Ga2MgSiN4 (space group No. 121)
functional: r2SCAN with independent particles and G0W0's gap, at 589 nm
birefringence Δn at 589 nm for a photon energy below the direct gap: 0.019
sub-direct-gap refractive index n(589 nm): 2.11